Simulation summary

PBEsol on r²SCAN+rVV10 geometries predicts that ferroelectric orthorhombic (Pca2_1) Hf0.5Zr0.5O2(001) sandwiched between short-circuited Si-terminated CoSi2(001) electrodes (8 cation planes thick, ordered alloy, fluorite-type CoSi2 strained to fit the film, abrupt single-domain model, polarization counted from cubic fluorite, with 1/2 O added and 1/2 H added for each outermost cation at its top interface, polarized away from the top interface) (remark: not checked against measurements; the electrode is strained by up to 5.1%; an electrode reconstructed) has a shift of the top interface's electron barrier from the stoichiometric interface's of 0.75 eV. HSE06 gives a lithium–gallium defect pair (Li_i–Ga_Si) in α-quartz silica (lowest-energy structure taken separately for each charge) (remark: not checked against measurements) a lowest principal value of the elastic dipole (positive if it expands the crystal) (charge 0) of 1.2 eV, a middle principal value of the elastic dipole (positive if it expands the crystal) (charge 0) of 1.9 eV and a highest principal value of the elastic dipole (positive if it expands the crystal) (charge 0) of 6.3 eV. LDA on rescaled PBEsol geometries predicts that the A-B-A-B sequence of close-packed steps on the (0001)-oriented surface of hexagonal cobalt (P6_3/mmc) (unreconstructed monolayer-high steps modeled by a (0 1 -1 10) vicinal slab with 10.6 Å terraces, mean value for the two steps that alternate) (remark: such dipoles came out smaller than the few measured ones) has a step dipole moment per period (positive if it lowers the work function) of 0.176 D. harmonic transition-state theory on r²SCAN+rVV10//rev-vdW-DF2 predicts that the reaction Mo(PF3)3* → Mo(PF3)2* + PF3* on Mo/N-terminated β-Mo2N(001) (remark: the same calculation in rev-vdW-DF2 missed its lab check on barriers; an earlier saddle may be higher; further bonds break past the saddle) has a log10 of the forward rate constant in s⁻¹ (200 °C) of 9.2, a log10 of the forward rate constant in s⁻¹ (300 °C) of 9.7, a log10 of the forward rate constant in s⁻¹ (400 °C) of 10.1 and a log10 of the backward rate constant in s⁻¹ (300 °C, per site at unit coverages) of 8.4. rev-vdW-DF2 predicts that an ordered monolayer of the alcohol C4H10O (R-OH → RO* + H*, R = butyl, H* on a surface anion) on clean rutile TiO2 (110) surface (surface density 3.49 molecules per nm², 2 in each cell) (remark: this kind of calculation missed its lab check; sensitive to the slab's thickness; such tilts were far too large; protons moved, so the layer isn't quite the equation's product) has a mean tilt of the tails from the surface normal of 63.5 degrees. G0W0@ωB97X-D3(BJ)//ωB97X-D3(BJ) gives gaseous GeBr2I2 (name: dibromodiiodogermane) a binding energy of occupied level 7 (counted from the highest, with levels of like energy grouped) of 13.1 eV, a binding energy of occupied level 8 (counted from the highest, with levels of like energy grouped) of 13.4 eV and a binding energy of occupied level 9 (counted from the highest, with levels of like energy grouped) of 17.3 eV. RPBE//r²SCAN+rVV10 gives the reaction O(g) → O(surface) on Ag(100) surface carrying 0.8 adsorbed oxygen atoms per nm², with no termination before adsorption (surface area of 1.33 nm² per cell) (remark: r2SCAN+rVV10 missed its lab check) a mean reaction energy (from zero up to this coverage) of -3.18 eV. r²SCAN gives oxygen interstitial defect in a-In-Ga-O, In/Ga = 3/1 (site where the defect resides as a peroxide in charge state 0, first O coordinated by In (2.11, 2.13 Å), second O by In (2.12 Å) and Ga (2.14 Å), Fermi level at the conduction band minimum, relative to ½O2) (remark: a learned potential made the glass; not checked against measurements, and a related check on crystals missed; one site in one model; includes a lasting rearrangement of the glass) a formation energy (charge -2) of -0.31 eV. HSE06 gives a gallium–fluorine defect pair (Ga_Mg–F_O) in rock-salt magnesium oxide (charge +1, spin 1/2, about C4v symmetry, nucleus: Mg with 6 O at 2.07 to 2.11 Å, 4.24 Å from the atom with the most spin, mean of 4 alike) (remark: this charge is never the stable one; the isotropic part lacks core polarization) a principal ²⁵Mg hyperfine value (smallest in size) of -4.41 MHz, a principal ²⁵Mg hyperfine value (middle in size) of -4.41 MHz and a principal ²⁵Mg hyperfine value (largest in size) of -5.35 MHz. all-electron r²SCAN ΔSCF on r²SCAN+rVV10 geometries predicts that a C atom (bonded to N) of gaseous methyl isocyanide (CNMe) (isolated molecule) has a core-level C 1s binding-energy shift (relative to C bonded to 4 H in gaseous CH4) of 1.47 eV. rev-vdW-DF2 predicts that Co/Si-terminated CoSi2(110) with O in a subsurface interstitial position (most stable subsurface site within 2.15 Å of the surface, 1.2 O per nm²) has a vibrational frequency of O in the fixed host (lowest of three modes) of 194 cm⁻¹, a vibrational frequency of O in the fixed host (middle of three modes) of 456 cm⁻¹ and a vibrational frequency of O in the fixed host (highest of three modes) of 741 cm⁻¹. HSE06 predicts that a fluorine–zirconium defect pair (F_i–Zr_In) in bixbyite indium oxide (Ia-3) (charge +1, spin 1/2, on the In site with 6 O at a mean 2.19 Å, about C1 symmetry, nucleus: In with 6 O at 2.11 to 2.22 Å, 4.67 Å from the atom with the most spin) (remark: a lower, rearranged state exists; the isotropic part lacks core polarization) has a principal ¹¹⁵In hyperfine value (smallest in size) of -16.3 MHz, a principal ¹¹⁵In hyperfine value (middle in size) of -19.4 MHz and a principal ¹¹⁵In hyperfine value (largest in size) of -19.4 MHz. optB88-vdW//rev-vdW-DF2 predicts that the reaction Ru(dmpd)2* → Ru(dmpd)* + dmpd* on Ru(10-15) precovered with 1.2 dmpd per nm² (1.69 nm² cell, dmpd: 2,4-dimethylpentadienyl) (remark: the same calculation in rev-vdW-DF2 missed its lab check on clean surfaces' barriers; an adsorbed state may be short-lived; a lower path may have been missed; the saddle is mainly another motion than the bond's breaking; DFT didn't follow the whole path) has an activation barrier from the adsorbed reactant of 0.10 eV. PBEsol gives migration of the Hf_Ga–v_Ga pair in zinc-blende gallium phosphide (F-43m) (path: the lowest for long-range travel, charge -2) (remark: not checked against measurements) a migration barrier of 1.94 eV. r²SCAN predicts that an O atom (bonded to 1 In and 3 Zn; 2.75 Å from the defect) at interstitial H (charge -1; as a hydroxyl; nearest metals Zn at 2.3 Å, Zn at 2.4 Å, Zn at 2.4 Å, In at 2.7 Å and Zn at 2.8 Å) in a-InZnO (In:Zn = 1:3) (remark: such values missed their lab check; a learned potential made the glass; it may ionize in a larger cell; metals trap two of the electrons, and in HSE06 such forms are almost never as stable as charge +1; includes a lasting rearrangement of the glass) has a quadrupole coupling C_Q of ¹⁷O of -2.54 MHz and a field-gradient asymmetry η of 0.04. RPBE//r²SCAN+rVV10 predicts that the reaction N-H* + Ge(OEt)4 → N-Ge(OEt)3* + EtOH (first ligand exchange) on β-Si3N4(0001) (NH2: 6.0/nm², NH: 6.0/nm²) (in-plane supercell area of 1.50 nm²) (remark: not checked against measurements) has an adsorption energy before reaction (negative if bound) of 1.14 eV, a reaction energy (from the separated reactants to the separated products) of 0.39 eV, a reaction energy (from the separated reactants to the separated products, at the best site found) of 0.31 eV, a reaction energy (from the separated reactants to the adsorbed products, before desorption) of 0.83 eV and a desorption energy of the gaseous product of -0.44 eV.